Zn<sub>5</sub>O<sub>4</sub>F<sub>2</sub> (Pnnm, No. 58), (101) face; DFT (r2SCAN); specific surface energy 1.1 J m⁻²
ordered Sn<sub>0.125</sub>Ge<sub>0.75</sub>Si<sub>0.125</sub> (R3m, No. 160); hybrid DFT (HSE06); E<sub>form</sub> 0.0 eV/atom
MgSc<sub>8</sub>(SH)<sub>6</sub>Se<sub>2</sub>S<sub>8</sub> (C2, No. 5); DFT (r2SCAN); average volume per atom 21 Å³/atom
La<sub>3</sub>Fe<sub>2</sub>Sb<sub>6</sub> (P2<sub>1</sub>/m, No. 11), (001) face; DFT (r2SCAN); vacuum work function 4.7 eV
HfSeS (P-3m1, No. 164); DFT (r2SCAN); average volume per atom 25 Å³/atom
SrCd<sub>2</sub>As<sub>2</sub> (P6<sub>3</sub>/mmc, No. 194); r2SCAN+rVV10; shear modulus G 28 GPa; E-modulus 71 GPa
Al<sub>2</sub>Ge<sub>2</sub>Te<sub>5</sub> (P-3m1, No. 164); r2SCAN+D4; net spin moment 0.0 μB/atom
V<sub>3</sub>C<sub>2</sub> (Cmcm, No. 63); DFT (PBEsol); E<sub>form</sub> -0.6 eV/atom
KCoGa<sub>4</sub> (Pmma, No. 51); r2SCAN+rVV10; E<sub>form</sub> -0.1 eV/atom
ordered Ta<sub>0.5</sub>Nb<sub>0.5</sub> (P4/nmm, No. 129); DFT (r2SCAN); net spin moment 0.0 μB/atom
inverse spinel Zn<sub>2</sub>SnO<sub>4</sub> (P4<sub>1</sub>22, No. 91), Li<sub>Zn</sub> defect; derived from HSE06, and from the study of a defect (r2SCAN, against HSE06's band edges, with one trapped carrier's self-interaction removed); distance from the dopant's acceptor transition level to the nearer of the VBM and CBM 0.88 eV
V<sub>3</sub>Cr<sub>3</sub>C (Fd-3m, No. 227), (311) face, spin-unpolarized; DFT (r2SCAN); specific surface energy 3.5 J m⁻²
La<sub>2</sub>NiC (Cmcm, No. 63); DFT (LDA); computed band-gap energy 0.0 eV
Ru<sub>2</sub>ZnTe (Fm-3m, No. 225); DFT (r2SCAN); E<sub>form</sub> 0.1 eV/atom
AlReO<sub>4</sub> (C2/m, No. 12); r2SCANh; computed E<sub>g</sub>^dir 0.60 eV; crystal density 7.94 g/cc; decomposition energy (negative if stable) -5 meV per atom
Li<sub>3</sub>GdI<sub>6</sub> (C2/m, No. 12), (11-1) face; DFT (r2SCAN); specific surface energy 0.1 J m⁻²
BaLa<sub>2</sub>O<sub>4</sub> (Cmcm, No. 63); DFT (r2SCAN); shear modulus G 35 GPa; E-modulus 95 GPa
BiTeSe (C2/m, No. 12); r2SCAN+rVV10; crystal density 7.21 g/cc; decomposition energy (negative if stable) 48 meV per atom; cohesive energy E<sub>c</sub> 2.86 eV/atom; electronic density of states at the Fermi level N(E<sub>F</sub>) 0.04 per eV per atom
NaCa<sub>6</sub>GdF<sub>16</sub> (P-6m2, No. 187); r2SCAN0; computed band-gap energy 9.7 eV
In3GaTe4 (P63/mmc); r2SCAN+rVV10; E<sub>form</sub> -0.4 eV/atom
AsSe<sub>2</sub> (C2/m, No. 12); r2SCAN+rVV10; average volume per atom 27 Å³/atom
Bi<sub>4</sub>Ru<sub>3</sub>O<sub>12</sub> (I-43d, No. 220); DFT (r2SCAN); net spin moment 0.0 μB/atom
Fe3CoB4 (Pmm2); DFT (r2SCAN); crystal density 7.06 g/cc; decomposition energy (negative if stable) 15 meV per atom; cohesive energy E<sub>c</sub> 5.69 eV/atom; electronic density of states at the Fermi level N(E<sub>F</sub>) 0.44 per eV per atom
ordered MgSn<sub>0.5</sub>Si<sub>0.5</sub>As<sub>2</sub> (I-4, No. 82), (100) face; r2SCAN+rVV10; specific surface energy 1.0 J m⁻²
Ca4NbO4 (I4/mmm); DFT (r2SCAN); crystal density 4.06 g/cc; decomposition energy (negative if stable) 72 meV per atom; cohesive energy E<sub>c</sub> 5.69 eV/atom; electronic density of states at the Fermi level N(E<sub>F</sub>) 0.12 per eV per atom
BaZr<sub>2</sub>Ru<sub>3</sub> (P4/mmm, No. 123); DFT (PBEsol); average volume per atom 19 Å³/atom
FeB-type TiSi (Pnma, No. 62); r2SCAN with the RPA's correction; mean formation energy of a set of vacancies (RPA-corrected) 2.21 eV
SrZr(PO<sub>4</sub>)<sub>2</sub> (P-1, No. 2); DFT (r2SCAN); computed band-gap energy 4.9 eV
MoB<sub>2</sub>O<sub>6</sub> (Pbcm, No. 57); r2SCAN+U+rVV10; shear modulus G 24 GPa; E-modulus 61 GPa
GaV<sub>5</sub>F<sub>24</sub> (P-1, No. 2); hybrid DFT (HSE06); computed band-gap energy 2.1 eV
Be<sub>4</sub>PaN<sub>4</sub> (I4/m, No. 87); hybrid DFT (HSE06); computed E<sub>g</sub>^dir 1.86 eV
MgIn2GeN4 (I-42m); DFT (r2SCAN); crystal density 5.84 g/cc; decomposition energy (negative if stable) 40 meV per atom; cohesive energy E<sub>c</sub> 4.06 eV/atom